Calculated properties

| compound | case | method | remark | harmonic vibrational frequency [cm^-1] |
|---|---|---|---|---|
| α-cristobalite SiO2(101) with a trimethylsiloxy grafting density of 2.4 nm⁻² and 2.4 OH groups per nm² | loss peak (mostly the symmetric C-H stretch of CH3 bonded to Si) in the infrared difference spectrum (after less before, reacting groups only, field normal to the surface, 20 cm-1 line width) of the step O-H* + HfCl4 → O-HfCl3* + HCl, 1.6 nm² surface cell | r²SCAN+rVV10 | such values missed their lab check in r2SCAN+rVV10; one of several forms of this termination; the product may have lower forms | 3022 |